formula	space group	case	theory	result
AlMnRuZr	F$\bar{4}$3m, no. 216	ε = +1.6% along [001], all other strain components zero	GGA-PBEsol	mean distance to the nearest neighbour 2.691 Å; shortest distance from Al to its first shell of neighbours 2.691 Å; longest distance from Al to its first shell of neighbours 2.691 Å
BiHgAsSe	R3m, no. 160	with the lattice vectors of HgInAsSe	r²SCAN	mean distance to the nearest neighbour 2.596 Å; mean distance from the Bi site to its 4 nearest neighbours 2.770 Å
Al$_5$Ru$_2$Ti	P2/m, no. 10	with the lattice vectors of TiNi$_2$Al$_5$	r²SCAN	mean distance to the nearest neighbour 2.672 Å; mean distance from the Ru site to its 12 nearest neighbours 2.707 Å
Ti8AgAuAl6	I4/mmm	on the lattice of Ti8AgAuGa6	r²SCAN	mean distance to the nearest neighbour 2.791 Å; mean distance from the Al site to its 12 nearest neighbours 2.803 Å
Al$_7$Ni$_3$Pt$_2$Co$_2$	P4/mmm, no. 123	with the lattice vectors of Ir$_2$Pt$_2$Ni$_3$Al$_7$	r²SCAN	mean distance to the nearest neighbour 2.539 Å; mean distance from the Co site to its 14 nearest neighbours 2.698 Å
TmCsS$_2$	R$\bar{3}$m, no. 166	+2% biaxial strain in (0001), no Poisson relaxation	GGA-PBEsol	mean distance to the nearest neighbour 2.932 Å; shortest distance from Cs to its first shell of neighbours 3.468 Å; longest distance from Cs to its first shell of neighbours 3.468 Å
PtFeHf$_2$Sb$_2$	I$\bar{4}$2d, no. 122	+2.4% biaxial strain in (001), no Poisson relaxation	HSE	mean distance to the nearest neighbour 2.677 Å; shortest distance from Hf to its first shell of neighbours 2.673 Å; longest distance from Hf to its first shell of neighbours 3.375 Å
In$_2$CdSiO$_6$	R3, no. 146	ε = +4.5% along [0001], all other strain components zero	r²SCAN	mean distance to the nearest neighbour 1.933 Å; shortest distance from In to its first shell of neighbours 2.082 Å; longest distance from In to its first shell of neighbours 2.336 Å